Calculated properties

crystal  system  functional  remark  adsorption energy before reaction (negative if bound) [eV]  reaction energy (from the separated reactants to the product) [eV]
a-SiO2 with free OH at 1.4 per nm²  ligand transfer O* + SOF2 → O-SOF* + F*, which hands F to a top Si atom (originally bonded to 4 O), 1.45 nm² supercell  ωB97M-V//r2SCAN+rVV10 with a CCSD(T) cluster correction  not checked against measurements; one patch of a glass that a learned potential made; the site is in a strained three-membered ring; the surface is metastable, as it has a lower form  -0.48  -1.94